Simulation summary

Ta35WN18 (P1, #1), (010)-oriented surface by DFT (r2SCAN) -> γ_surf 2.98 J/m^2
ZrTiSi (I4/mmm), (112) surface by DFT (r2SCAN) -> γ_surf 1.91 J/m^2
Ta6Ni16Ge3As4 (I4/mmm, #139), (112)-oriented surface, spin-restricted by DFT (r2SCAN) -> γ_surf 1.87 J/m^2
K2Hf3Pd9As3P4 (P-6, #174), (10-10)-oriented surface by r2SCAN+rVV10 -> γ_surf 0.93 J/m^2
RhSnBr5 (P2_1, #4), (001)-oriented surface by DFT (r2SCAN) -> γ_surf 0.03 J/m^2
YPt4B (P6/mmm, #191), (0001)-oriented surface by DFT (r2SCAN) -> γ_surf 1.58 J/m^2
CuMg4O5 (C2, #5), (10-4)-oriented surface by r2SCAN+U -> γ_surf 1.11 J/m^2
Zr15Ag2Hg2Sb (R-3c, #167), (0001)-oriented surface by r2SCAN+rVV10 -> γ_surf 1.95 J/m^2
Zr3Sb (P4_2/n, #86), (001)-oriented surface by DFT (r2SCAN) -> γ_surf 1.47 J/m^2
MnCoB2 (Amm2, #38), (001)-oriented surface by DFT (r2SCAN) -> γ_surf 2.23 J/m^2
Ag4PbMg13In2Te20 (I-4), (100) surface by r2SCAN+rVV10 -> γ_surf 0.56 J/m^2
CaMgCd2S4 (Pc, #7), (012)-oriented surface by r2SCAN+rVV10 -> γ_surf 0.59 J/m^2